DFT results

glassy InGaZnO₄, In atom (bonded to 5 O; to 6 O without the defect; 3.04 Å from the defect) at an O vacancy (charge +2; the missing O was bonded to 2 In, 1 Ga and 1 Zn; nearest metals Ga at 2.2 Å, Zn at 2.4 Å, In at 2.4 Å, In at 3.0 Å and Zn at 3.4 Å) / HSE06 on r²SCAN geometries (remark: such values missed their lab check, which had only other elements; a learned potential made the glass; the sign means little, as η is near 1) / ¹¹⁵In C_Q: 345 MHz